Simulation summary

## non-crystalline InGaZnO₄ carrying 6.9 OH per nm² of surface, surface In atom (bonded to 5 O; 4.1 Å below the adsorbate-free surface's top heavy atom; one of 2 alike) beside the adsorbed product of the step O-H* + O-Mg(C5H5)* → (O)2Mg* + CpH (earlier: MgCp2 binds at O-H and loses Cp as CpH), at a coverage of 0.86/nm²
HSE06 ΔSCF on r2SCAN+rVV10 geometries results
remark: its lab check passed, but had no case like this; one small patch, and a learned potential made the glass; the surface is metastable, as it has a lower form; its calibration, in a metal, may not carry over; the product may have lower forms
BE(In 3d5/2) relative to E_vac of the surface prior to adsorption (single-line experimental calibration): 449.03 eV

## α-Al₂O₃ (0001) (hydroxylated, bridging OH: 15.3 nm⁻²), In atom (bonded to 3 C, and to O of the surface) of intact adsorbed InMe3, at a coverage of 0.73/nm²
PBEsol ΔSCF on r2SCAN+rVV10 geometries results
remark: its lab check passed, but had no case like this; its calibration, in a metal, may not carry over
BE(In 3d5/2) relative to E_vac of the surface prior to adsorption (single-line experimental calibration): 448.44 eV

## β-Si₃N₄(0001) (6.0 NH₂/nm², 6.0 NH/nm²), In atom (in C2H6In; bonded to 2 C, and to 2 N of the surface) of the adsorbed product of the step N-H* + InMe3 → N-InMe2* + CH4, at a coverage of 0.67/nm²
r2SCAN ΔSCF on r2SCAN+rVV10 geometries results
remark: its lab check passed, but had no case like this; its calibration, in a metal, may not carry over; the product may have lower forms
BE(In 3d5/2) relative to E_vac of the surface prior to adsorption (single-line experimental calibration): 447.74 eV

## bare, unpassivated NiSi(010) (space group No. 62, Pnma setting, b shortest), In atom (bonded to Ni of the surface) of reacted InCl3 (split into In (on Ni) and 3 × Cl (on Si)), at a coverage of 0.89/nm²
r2SCAN ΔSCF on r2SCAN+rVV10 geometries results
remark: its lab check passed, but had no case like this; the thin slab distorts; the surface is metastable, as it has a lower form; its calibration, in a metal, may not carry over; other products may be lower
BE(In 3d5/2) relative to the Fermi edge with single-line experimental calibration: 444.35 eV

## clean Si(100)-p(2×2) surface with asymmetric dimers, In atom (in CH3In; bonded to C, and to 2 Si of the surface) of reacted InMe3 (split into CH3In (on Si) and 2 × CH3 (on Si)), at a coverage of 0.85/nm²
r2SCAN ΔSCF on r2SCAN+rVV10 geometries results
remark: its lab check passed, but had no case like this; its calibration, in a metal, may not carry over; other products may be lower
BE(In 3d5/2) relative to E_vac of the surface prior to adsorption (single-line experimental calibration): 449.43 eV

## hydroxylated (1̄11) surface of monoclinic HfO₂ with 2.3 terminal and 2.3 bridging OH groups per nm², In atom (bonded to 3 C, and to O of the surface) of intact adsorbed InMe3, at a coverage of 0.76/nm²
PBEsol ΔSCF on r2SCAN+rVV10 geometries results
remark: its lab check passed, but had no case like this; its calibration, in a metal, may not carry over
BE(In 3d5/2) relative to E_vac of the surface prior to adsorption (single-line experimental calibration): 449.33 eV

## bixbyite-phase In₂O₃ (111) surface after fluorination (10.1 × 10¹⁴ F atoms/cm²), surface In atom (bonded to 3 F and 3 O; 1.8 Å below the surface's top heavy atom)
HSE06 ΔSCF on r2SCAN+rVV10 geometries results
remark: its lab check passed, but had no case like this; one of several forms of this termination; its calibration, in a metal, may not carry over
In 3d5/2 BE (vs. E_vac, one-point calibration to experiment): 450.69 eV

## non-crystalline SiO₂ carrying 4.1 OH per nm² of surface, In atom (bonded to 3 O of the surface) of the adsorbed product of the step O-H* + (O)2InMe* → (O)3In* + CH4 (earlier: InMe3 binds at O-H and loses Me as CH4, then the grafted group loses Me as CH4 to another O-H), at a coverage of 0.69/nm²
PBEsol ΔSCF on r2SCAN+rVV10 geometries results
remark: its lab check passed, but had no case like this; one small patch, and a learned potential made the glass; the surface is metastable, as it has a lower form; its calibration, in a metal, may not carry over; the product may have lower forms
BE(In 3d5/2) relative to E_vac of the surface prior to adsorption (single-line experimental calibration): 452.13 eV

## hydroxylated (0001) slab of wurtzite ZnO (bridging OH: 5.6 nm⁻²), In atom (in C2H6In; bonded to 2 C, and to 2 O of the surface) of the adsorbed product of the step O-H* + InMe3 → O-InMe2* + CH4, at a coverage of 0.92/nm²
PBEsol ΔSCF on r2SCAN+rVV10 geometries results
remark: its lab check passed, but had no case like this; the slab has an unscreened polarization field; the slab's own field lowers the top's lines by roughly 0.2 eV against the substrate's; its calibration, in a metal, may not carry over; the product may have lower forms
BE(In 3d5/2) relative to E_vac of the surface prior to adsorption (single-line experimental calibration): 447.33 eV

## pristine RuAl (110) facet, In atom (bonded to 3 C, and to Al and 2 Ru of the surface) of intact adsorbed InMe3, at a coverage of 1.00/nm²
RPBE ΔSCF on r2SCAN+rVV10 geometries results
remark: its lab check passed, but had no case like this; its calibration, in a metal, may not carry over; at best metastable, as a reacted form is lower
BE(In 3d5/2) relative to the Fermi edge with single-line experimental calibration: 443.64 eV

## bare Mo(110) surface, In atom (in C2H6In; bonded to 2 C, and to 4 Mo of the surface) of the adsorbed product of the step InMe3 → InMe2* + Me*, at a coverage of 0.89/nm²
RPBE ΔSCF on r2SCAN+rVV10 geometries results
remark: its lab check passed, but had no case like this; its calibration, in a metal, may not carry over; the product may have lower forms
BE(In 3d5/2) relative to the Fermi edge with single-line experimental calibration: 443.77 eV

## bare Al(111) surface, In atom (in C2H6In; bonded to 2 C, and to 2 Al of the surface) of reacted InMe3 (split into C2H6In (on Al) and CH3 (on Al)), at a coverage of 0.91/nm²
PBEsol ΔSCF on r2SCAN+rVV10 geometries results
remark: its lab check passed, but had no case like this; its calibration, in a metal, may not carry over; other products may be lower
BE(In 3d5/2) relative to the Fermi edge with single-line experimental calibration: 443.83 eV

## bare InAs(110)
r2SCAN ΔSCF on r2SCAN+rVV10 geometries results
remark: its calibration, in a metal, may not carry over
E_B(In 3d5/2) (interior site ~5 Å deep, E_vac = 0, calibrated to one experimental line): 449.02 eV
E_B(As 3d5/2) (interior site ~5 Å deep, E_vac = 0, calibrated to one experimental line): 45.34 eV

## pristine InP (110) facet, surface In atom (bonded to 3 P, and to N of the adsorbate; 0.1 Å below the adsorbate-free surface's top heavy atom) beside the adsorbed product of the step SiMe3(NMe2) → SiMe3* + NMe2*, at a coverage of 0.68/nm²
PBEsol ΔSCF on r2SCAN+rVV10 geometries results
remark: its lab check passed, but had no case like this; its calibration, in a metal, may not carry over; the product may have lower forms
BE(In 3d5/2) relative to E_vac of the surface prior to adsorption (single-line experimental calibration): 448.74 eV

## gaseous indium tribromide (InBr3), In atom (bonded to 3 Br), isolated molecule
r2SCAN ΔSCF on r2SCAN+rVV10 geometries results
remark: its lab check passed, but lacked some of these elements; its calibration, in a metal, may not carry over
In 3d5/2 BE (vs. E_vac, one-point calibration to experiment): 452.93 eV

## gaseous (cyclopentadienyl)indium (InCp), In atom (bonded to 5 C), gas phase, single molecule
r2SCAN ΔSCF on r2SCAN+rVV10 geometries results
remark: its lab check passed, but lacked some of these elements; its calibration, in a metal, may not carry over
In 3d5/2 BE (vs. E_vac, one-point calibration to experiment): 450.65 eV